Simulation summary

Q: What does optB88-vdW//rev-vdW-DF2 give for an adlayer of IrCp on Ir(100) (surface cell area 1.86 nm²) (remark: not checked against measurements)?
A: The E_f per adsorbate at 3.8 nm⁻² (average, referenced to Ir(s), CH4(g) and H2(g)) is 4.49 eV, the E_f per adsorbate at 4.3 nm⁻² (average, referenced to Ir(s), CH4(g) and H2(g)) is 4.78 eV and the E_f per adsorbate at 4.8 nm⁻² (average, referenced to Ir(s), CH4(g) and H2(g)) is 4.99 eV.

Q: What does RPBE//rev-vdW-DF2 give for N(CH3)2 adsorbed on Al/Ru-terminated RuAl(110) (surface cell area 1.01 nm²) (remark: not checked against measurements; the surface itself rearranges; a forced packing, past saturation)?
A: The adlayer formation energy per adsorbate at 6.9 nm⁻², from CH4(g), NH3(g) and H2(g) is 4.14 eV.

Task: estimate the rev-vdW-DF2 result for an adlayer of Al(CH3) on the Al-terminated (10-11) surface of Ni2Al3 (surface cell area 1.21 nm²) (remark: not checked against measurements).
Answer: E_f per adsorbate at 10.8 nm⁻² (average, referenced to Al(s), CH4(g) and H2(g)) 0.47 eV

Task: estimate the rev-vdW-DF2 result for CN/Rh(100) (surface cell area 1.16 nm²) (remark: lies above a mixture of thinner and denser layers in rev-vdW-DF2).
Answer: adlayer formation energy per adsorbate at 7.7 nm⁻², from CH4(g), NH3(g) and H2(g) 1.97 eV, adlayer formation energy per adsorbate at 11.2 nm⁻², from CH4(g), NH3(g) and H2(g) 2.67 eV and adlayer formation energy per adsorbate at 12.0 nm⁻², from CH4(g), NH3(g) and H2(g) 2.86 eV

Q: What does rev-vdW-DF2 give for an adlayer of atomic Al on Al-terminated D023-ZrAl3(110) (1.47 nm² cell) (remark: not checked against measurements; lies above a mixture of thinner and denser layers in rev-vdW-DF2)?
A: The E_form per adsorbate (mean, 4.1 nm⁻², μ_Al = bulk Al) is 0.09 eV, the E_form per adsorbate (mean, 6.1 nm⁻², μ_Al = bulk Al) is 0.08 eV, the E_form per adsorbate (mean, 8.2 nm⁻², μ_Al = bulk Al) is 0.05 eV, the E_form per adsorbate (mean, 10.2 nm⁻², μ_Al = bulk Al) is 0.02 eV, the E_form per adsorbate (mean, 12.2 nm⁻², μ_Al = bulk Al) is 0.01 eV and the E_form per adsorbate (mean, 14.3 nm⁻², μ_Al = bulk Al) is 0.03 eV.

Q: What does optB88-vdW//rev-vdW-DF2 give for Cl adlayer on θ-CuAl2(101) (Al/Cu termination) (surface cell area 1.41 nm²) (remark: not checked against measurements; the surface itself rearranges; at best metastable in rev-vdW-DF2; lies above a mixture of thinner and denser layers in rev-vdW-DF2; may be far too high, as forms that rebuild the surface were set aside)?
A: The average formation energy per adsorbate at a coverage of 10.7 nm⁻², relative to gas-phase Cl2 is -2.01 eV.